Simulation summary

| crystal | space group | theory | least principal strain coefficient in a field along the polar axis [pC/N] | largest coupling of a shear thickness vibration [%] | largest transverse coefficient e31,f of a clamped film [C/m²] | largest harvesting figure e31,f²/ε [GPa] |
|---|---|---|---|---|---|---|
| kappa-Al$_{2}$O$_{3}$ | - | DFT-r2SCAN | -2.0 | 1.9 | 0.68 | 4.5 |
| trigonal RbZn$_{2}$Cl$_{5}$ | No. 157 | DFT-r2SCAN | -0.9 | 4.4 | 0.06 | 0.0 |
| rhombohedral PbZrO$_{3}$ | No. 161 | DFT-PBEsol | 5.4 | 39.7 | 4.62 | 18.4 |
| orthorhombic V$_{2}$O$_{5}$ | No. 33 | DFT-r2SCAN | -1.8 | 18.6 | 0.66 | 1.3 |